Simulation summary

According to r2SCAN meta-GGA, S at the Σ11 (113) symmetric tilt grain boundary about [1-10] in bcc Mo (substituting on the most open Mo site, one solute atom per 0.99 nm²) (remark: this method missed its lab check; the solute relaxes over 1 Å off that site) has a segregation energy relative to a substitutional site in bulk Mo (negative = favorable segregation) of -1.30 eV.